Calculated properties

- carbon (C) in Fd-3m, #227, biaxial ε∥ = +1%, (110) plane: DFT (PBE) (remark: without LO-TO splitting) highest zone-center phonon 1287 cm-1 [experiment: unstrained C (diamond, Fd-3m): highest zone-centre phonon 1332 cm⁻¹ (single crystal, T2g, Raman)]
- Y3Sc2AlN6 in Cm, -0.8% biaxial strain in the (100) plane: MACE-MPA-0 (machine-learned potential) energy relative to the unstrained cell 1.951 meV/atom, mean in-plane stress, positive in tension -3.071 GPa
- Mn4LaRbAs4 in C2/m, #12, under +6.75% shear between [010] and [001]: WC (remark: doubtful) density of states within about 0.2 eV of the Fermi level 0.280 states/eV per atom
- Sn2CuPt in P-3m1, #164, biaxial ε∥ = +2%, (0001) plane: DFT (PBEsol) density of states within about 0.2 eV of the Fermi level 0.404 states/eV per atom, mean Fermi velocity 8.703 10⁵ m/s, energy relative to the unstrained cell 8.076 meV/atom, mean in-plane stress, positive in tension 3.276 GPa